DFT results

- α-cristobalite SiO2(101) surface with 4.9 single silanol groups per nm², band of the antisymmetric Si-O stretch of O bonded to C and Si (mixed with the skeletal bend at Si bonded to C and three O; 2 modes per cell) at the reacting site after the step O-H* + Si(nPr)(OMe)3 → O-Si(nPr)(OMe)2* + MeOH, simulation cell of 1.6 nm²: rev-vdW-DF2 (remark: such values missed their lab check in r2SCAN+rVV10; the product may have lower forms) harmonic vibrational frequency (intensity-weighted average) 790 cm⁻¹